According to PBEsol, Sc3In3Ga2N8 (No. 10) has an elastic Debye temperature of 578.3 K.
According to PBEsol, Rb2Mg3SiAs4 (C222) has an elastic Debye temperature of 231.9 K.
At the PBEsol level, AgZn2GaS4 (No. 121) shows an elastic Debye temperature of 307.4 K.
According to PBEsol, K2TiRuO6 (Amm2) has an elastic Debye temperature of 434.3 K.
According to PBEsol, strontium disulfide (No. 71) has an elastic Debye temperature of 224.6 K.
According to PBEsol, RhCu2Al4 (No. 65) has an elastic Debye temperature of 529.3 K.
At the PET-OMAD-S (machine-learned potential) level, γ-magnesium hydride (No. 60) (started as Pbcn) shows an elastic Debye temperature of 695.9 K.
At the HSEsol level, ReIr5 (Cmmm) shows an elastic Debye temperature of 470.4 K.
According to PBEsol, Zr2InS (No. 160) has an elastic Debye temperature of 346.5 K.
According to PBEsol, SrCaMg4In2Sn2 (No. 38) has an elastic Debye temperature of 274.9 K.
At the PBEsol level, Na2YInO4 (No. 10) shows an elastic Debye temperature of 466.4 K.
At the PBEsol level, Li2TlAlSe2S2 (No. 5) shows an elastic Debye temperature of 230.8 K.